{"compound": "SrPbSe2", "space_group": "P4/mmm", "system": "In substituting for Pb, 1 in 8", "method": "TASK", "remark": "doubtful", "net spin moment of the cell [μB]": 0.500, "largest spin moment on one atom [μB]": 0.189}
{"compound": "trigonal ordered Cd0.5Hg0.5Te", "space_group": "P3_121, #152", "system": "Li at the Hg position, sublattice concentration 1/9", "method": "HSE06 hybrid DFT", "remark": "doubtful: it includes the strain energy of another functional's geometry", "substitution energy [eV]": -0.34}